Calculated properties

triclinic In6HgTe4 (110) (#2), 8.1 Å film by MS-PBEl (remark: doubtful: it includes the strain energy of another functional's geometry) → surface energy 0.08 J/m²
AgCu3 (Imma), (001) surface, 14.8 Å film by optPBE-vdW (remark: doubtful: it includes the strain energy of another functional's geometry) → surface energy 1.01 J/m²